compound  case  method  remark  reaction energy without zero-point or thermal corrections [eV]  free energy change of the reaction at 200 °C, 1 bar of each gas [eV]  free energy change of the reaction at 300 °C, 1 bar of each gas [eV]  free energy change of the reaction at 400 °C, 1 bar of each gas [eV]
reaction Ru(CH2CHCHCH2)(PhEt)(g) + 24 H2O(g) → Ru(s) + 12 CO2(g) + 32 H2(g)  PhEt: ethylbenzene  optB88-vdW//rev-vdW-DF2  this method missed its lab check, putting depositions too far uphill  9.43  -5.86  -7.87  -9.97
reaction 4 MoOCl3(g) + 8 HCOOH(g) → Mo(s) + 3 MoCl4(g) + 8 CO2(g) + 4 H2(g) + 4 H2O(g)  -  r2SCAN+rVV10//rev-vdW-DF2  this method missed its lab check, putting depositions too far uphill  -0.04  -4.31  -5.04  -5.77
the reaction AlH3(N(CH3)3)(g) + 1/2 [RhCl3]2(g) → Rh(s) + AlCl3(g) + N(CH3)3(g) + 3/2 H2(g)  -  rev-vdW-DF2  this method missed its lab check, putting depositions too far uphill  -4.68  -5.87  -6.10  -6.33